Calculated properties

LDA on r2SCAN+rVV10 geometries gives a shorted capacitor of wurtzite Al0.67Sc0.33N (0001) between Ti-ended TiN(111) electrodes (8 cation planes thick, ordered alloy with zigzag chains of the rarer cation, rock-salt TiN strained to fit the film, abrupt single-domain model, with Ta in place of the metal of the electrode's first plane at its top interface, polarized toward the top interface) (remark: not checked against measurements; the electrode is strained by up to 5.6%) a shift of the top interface's electron barrier from the unmodified interface's of -0.17 eV. PBEsol on r2SCAN+rVV10 geometries predicts that the Mo(110)/wz-Al0.67Sc0.33N(0001)/Mo(110) heterostructure under short-circuit conditions (8 cation planes thick, ordered alloy with zigzag chains of the rarer cation, bcc Mo strained to fit the film, abrupt single-domain model, with Al in place of the metal of the electrode's first plane at its top interface, polarized away from the top interface) (remark: not checked against measurements; an electrode reconstructed) has a shift of the top interface's electron barrier from the unmodified interface's of -0.31 eV. RPBE on r2SCAN+rVV10 geometries predicts that a shorted metal-ferroelectric-metal structure of Pca2_1 Hf0.5Zr0.5O2(111) with Ru(0001) as top and bottom electrodes (6 cation planes thick, ordered alloy, hcp Ru strained to fit the film, abrupt single-domain model, polarization counted from cubic fluorite, with Nb in place of the metal of the electrode's first plane at its top interface, polarized toward the top interface) (remark: not checked against measurements; the film became distorted at an interface) has a shift of the top interface's electron barrier from the unmodified interface's of -0.73 eV. r2SCAN+rVV10 gives a shorted metal-ferroelectric-metal structure of Pca2_1 Hf0.5Zr0.5O2(001) with Mo(110) as top and bottom electrodes (8 cation planes thick, ordered alloy, bcc Mo strained to fit the film, abrupt single-domain model, polarization counted from cubic fluorite, with Ta in place of the metal of the electrode's first plane at its top interface, polarized toward the top interface) (remark: not checked against measurements) a shift of the top interface's electron barrier from the unmodified interface's of -0.29 eV. r2SCAN+rVV10 gives a shorted metal-ferroelectric-metal structure of Pca2_1 Hf0.5Zr0.5O2(001) with W(110) as top and bottom electrodes (8 cation planes thick, ordered alloy, bcc W strained to fit the film, abrupt single-domain model, polarization counted from cubic fluorite, with Ru in place of the metal of the electrode's first plane at its top interface, polarized toward the top interface) (remark: not checked against measurements; an electrode reconstructed) a shift of the top interface's electron barrier from the unmodified interface's of 0.44 eV. RPBE on r2SCAN+rVV10 geometries gives a shorted capacitor of wurtzite Al0.67Sc0.33N (0001) between Pt(111) electrodes (8 cation planes thick, ordered alloy with zigzag chains of the rarer cation, fcc Pt strained to fit the film, abrupt single-domain model, with Nb in place of the metal of the electrode's first plane at its top interface, polarized away from the top interface) (remark: not checked against measurements; an electrode reconstructed) a shift of the top interface's electron barrier from the unmodified interface's of -0.94 eV.